Calculated properties

* Ta at the Σ7 (321)[-111] symmetric tilt grain boundary in fcc Cu, substituting on the most compressed Cu site, one solute atom per 0.96 nm²: r²SCAN (remark: this method missed its lab check) ΔE<sub>seg</sub> (bulk Cu substitutional reference, negative = exothermic segregation) 0.41 eV